DFT results

When monoclinic Sn<sub>2</sub>Pt<sub>2</sub>S<sub>7</sub>Se (Pm) is calculated with r2SCAN+D3(BJ), the a is 6.247 angstrom, the b-axis lattice constant is 3.627 angstrom and the lattice constant c is 11.25 angstrom.
We ran hybrid DFT (HSE06) on MgCrO4 (C2/m) and found that its a is 9.925 angstrom, its b-axis lattice constant is 9.144 angstrom and its lattice constant c is 6.739 angstrom.
We ran DFT (PBEsol) on monoclinic lanthanum chromate(V) (P2<sub>1</sub>/c) and found that its E<sub>f</sub> is -2.7 eV atom⁻¹.
We ran DFT (r2SCAN) on hexagonal HfAgZn (P-62m) (remark: without LO-TO splitting) and found that its ω<sub>max</sub>(Γ) is 185 1/cm.
When a S dopant on a Se site in a sheet of chromium selenide bromide (1 in 12) is calculated with r2SCAN+rVV10, the valence band maximum below the vacuum level is 6.4 eV.
We ran DFT (r2SCAN) on a W dopant on a Mo site in cubic ferrous molybdate (F-43m) (1 in 4) and found that its net spin magnetic moment per cell is 16 Bohr magnetons and its largest local magnetic moment (spin contribution) is 3.497 Bohr magnetons.
When triclinic Ba<sub>2</sub>PN<sub>3</sub> (P-1) is calculated with MACE-MPA-0+D3(BJ) (machine-learned potential), the E<sub>f</sub> is -1.1 eV atom⁻¹.
When a Nb dopant on a Se site (site 1 of 2) in beta-selenious anhydride (1 in 8) is calculated with r2SCAN+rVV10, the theoretical largest E<sub>g</sub> near the Fermi energy is 2.826 eV and the theoretical gap between the highest occupied and lowest unoccupied levels is 0.989 eV.
When the (10-10) facet of trigonal YScPd<sub>2</sub>Ga<sub>2</sub> (P-3m1) (11.4 Å film) is calculated with DFT (r2SCAN), the WF is 4.5 eV.
When neutral B on the P site (site 2 of 6) in trigonal GaAlBP<sub>3</sub> (P3m1) (48-atom cell) is calculated with DFT (r2SCAN), the average displacement of first-nearest-neighbor atoms away from the defect site is 0.028 angstrom and the largest displacement magnitude among host-lattice atoms is 0.600 angstrom.
We ran hybrid DFT (HSE06) on the (11-20) facet of hexagonal Ru<sub>2</sub>CoNi (P-6m2) (5.2 Å film) and found that its theoretical bandgap energy is 0.0 eV.
When tetragonal MgZr<sub>4</sub>Cu (P4/mmm) is calculated with DFT (PBEsol), the density of states within about 0.2 eV of the Fermi energy is 0.740 states/eV per atom, the Voigt–Reuss–Hill shear modulus is 37.34 GPa, the Hill-averaged Young's modulus is 97.43 GPa, the elastic constant C<sub>11</sub> is 146.3 GPa, the elastic constant C<sub>12</sub> is 31.51 GPa and the elastic constant C<sub>13</sub> is 70.33 GPa.